When an O atom (neighbours Ga at 1.85 Å (which has 5 O), Ga at 1.86 Å (4 O), Zn at 2.05 Å (5 O)) in amorphous oxide of Ga and Zn in the atomic ratio 2:1 (defect-free, melt-quenched sample 3, broadened by 1 eV, energy scale aligned to the experimental peak of ZnO) is calculated with LAK with a full core hole on r2SCAN geometries (remark: not checked against measurements; a learned potential made the glass), the O K-edge absorption intensity at the top of peak 1 of 3 (as a cross section) is 0.99 Mb, the O K-edge absorption cross section at the 2nd of 3 peaks is 0.95 Mb and the maximum cross-section of the 3rd of 3 peaks in the O K-edge absorption spectrum is 0.36 Mb. When the complex formed by Ag on the Zn site and an O vacancy (Ag_Zn–V_O) in wurtzite ZnO in #186 (ground-state configuration in each charge state) is calculated with HSE06 (remark: a charge isn't stable at this strain; not checked against measurements), the strain-induced shift in formation energy under -2% in-plane biaxial strain on (001), q = +2, E_F = E_VBM is 494 meV. When a tetragonal P4mm KNbO₃(001) slab between two Co-terminated CoAl(001) contacts held at the same potential (16 cation planes thick, ending in NbO2 below and KO above, CsCl-type CoAl strained to fit the film, abrupt single-domain model, polarized toward the top interface, reached by spontaneous reversal from the opposite polarity, planes counted from the interface that the polarization points away from) is calculated with r2SCAN+rVV10 (remark: not checked against measurements), the average atoms-in-molecules (AIM) charge per cation in cation layer 1 is 2.55 e, the average atoms-in-molecules (AIM) charge per cation in cation layer 2 is 0.84 e, the average atoms-in-molecules (AIM) charge per cation in cation layer 3 is 2.85 e, the average atoms-in-molecules (AIM) charge per cation in cation layer 4 is 0.83 e, the average atoms-in-molecules (AIM) charge per cation in cation layer 5 is 2.86 e and the average atoms-in-molecules (AIM) charge per cation in cation layer 6 is 0.83 e. When a C atom (in CH2Ga; bonded to 2 H and Ga, and to Ga of the surface) of the adsorbed product of the step O-GaMe2* → O-Ga(CH2)* + CH4 (earlier: GaMe3 binds at O-H and loses Me as CH4) on (010)-oriented β-Ga₂O₃ with a hydroxylated surface (terminal OH: 5.8 × 10¹⁴ cm⁻², bridging OH: 5.8 × 10¹⁴ cm⁻²) (surface coverage 0.73 nm⁻²) is calculated with r2SCAN ΔSCF on r2SCAN+rVV10 geometries (remark: its lab check passed, but had no case like this; the product may have lower forms), the BE(C 1s) relative to E_vac of the surface prior to adsorption (single-line experimental calibration) is 288.21 eV. We ran PBEsol ΔSCF on r2SCAN+rVV10 geometries on an N atom (bonded to 2 C and Ta; one of 3 alike) of intact adsorbed Ta(NMe2)5 on clean (-111) face of HfO₂ in the monoclinic phase (surface coverage 0.76 nm⁻²) (remark: its lab check passed, but had no case like this; partly dissociated, with a bond stretched by over 18%) and found that its BE(N 1s) relative to E_vac of the surface prior to adsorption (single-line experimental calibration) is 403.43 eV. We ran PBE0-D3(BJ)//ωB97X-D3(BJ) on the gas-phase protolysis Pt(CH3)(NH2)2Cp + NH3 → Pt(NH2)3Cp + CH4 (remark: the same calculation in ωB97M-V missed its lab check on transition metals' reaction enthalpies; a ground state's spin is unsure) and found that its molar reaction enthalpy Δ_rH at T = 298 K is 32.3 kJ/mol. When Ta on the Al site (Ta_Al) in sapphire (Al₂O₃) (neutral defect with 2 unpaired electrons, directionally averaged) is calculated with PBEsol (partly with r2SCAN force constants) + T-matrix and Boltzmann transport (remark: the same calculation in r2SCAN missed its lab check; leaves out scattering by the defect's spin or reorientation; may not be converged in the phonon mesh; sensitive to a small gap between the defect's levels), the defect concentration giving Δκ_L/κ_L,0 = −10% at 300 K is 1.1e+19 cm^-3 and the defect concentration giving Δκ_L/κ_L,0 = −50% at 300 K is 2.1e+20 cm^-3. When the reaction HI* → H* + I* on Ru(0001) precovered with 2.9 tmm per nm² (1.02 nm² cell, tmm: trimethylenemethane) is calculated with RPBE//rev-vdW-DF2, the E_TS − E_IS, with the adsorbed reactant as initial state is 1.16 eV and the reverse activation barrier from the separately adsorbed products is 2.33 eV. When vacancy-mediated migration of Ir in Pt-Al compound PtAl₂ in #225 (on the Al sublattice, in a pair with one Al vacancy) is calculated with optB86b-vdW on r2SCAN geometries (remark: not checked against measurements; activation energies built on it missed their lab check), the migration barrier in all three dimensions is 2.02 eV and the highest transition-state energy among the impurity hops, referenced to the ground-state impurity–vacancy complex is 2.02 eV. When the Mn–Mn solute pair (both atoms on Al lattice sites) in Ru-Al compound RuAl in #221 (CsCl-type, 108 sites, relaxed pair distance 3.02 Å, unrelaxed site spacing 2.98 Å, sharing 4 host nearest neighbours, parallel spins) is calculated with r2SCAN, the change in relaxation volume upon pair formation is 0.1 Å^3, the greatest distance moved by a host atom is 0.02 Å, the Mn Bader charge is 0.71 e, the d_min(Mn-Ru) is 2.56 Å and the off-center displacement of Mn is 0.02 Å. We ran B3LYP-D4/C-PCM on the reaction intermediate for Si–O bond cleavage by F⁻ in Si(OSiH₃)F₂-OSiH₃ (SiO₂ cluster model) in aqueous solution (no further explicit waters, etchant at 1 mol/L, associative path; at this point: adduct) and found that its silicon–oxygen separation along the bond to the leaving group is 1.661 Å. When Si₂H₆* → SiH₃SiH₂* + H* on Ni/Si-terminated NiSi(111) with 2.6 preadsorbed PF₃ per nm² (surface cell area 1.16 nm²) is calculated with harmonic transition-state theory on rev-vdW-DF2 (remark: this method missed its lab check on clean surfaces' barriers; the layer rearranges into a higher form than its reference, and a lower one may exist), the base-10 logarithm of the forward reaction rate constant in s⁻¹ at 200 °C is 8.3, the base-10 logarithm of the forward reaction rate constant in s⁻¹ at 300 °C is 8.9, the base-10 logarithm of the forward reaction rate constant in s⁻¹ at 400 °C is 9.4 and the log10(k_rev/s⁻¹) at 300 °C, per site at unit coverages is -0.7.